monoclinic AlScN2 (space group C2/m) | DFT-PBE | mean distance from the Al site to its 6 nearest neighbours: 2.125 Å
AlLuTa2O8 (space group P2) | DFT-PBE | mean distance from the Al site to its 6 nearest neighbours: 1.982 Å
CuAlW2O8 (space group C2/c) | DFT-PBEsol | mean distance from the Al site to its 6 nearest neighbours: 1.912 Å